Computed values

Q: What does HSEsol give for a 2D form of SnMoSe₂Te₂ (remark: doubtful: this k-mesh is coarse for a metal)?
A: The vacuum work function is 5.30 eV.

Task: estimate the PBE result for a 2D form of HfVS₄ (uniaxial strain εyy = -1.6%, y in-plane and ⊥ shortest lattice vector).
Answer: vacuum work function 5.89 eV

Q: What does r2SCAN give for a 2D form of TiSe₂?
A: The vacuum work function is 5.42 eV.

Q: What does PBEsol give for a 2D form of MoTiS₂Te₂ (remark: doubtful)?
A: The vacuum work function is 4.75 eV.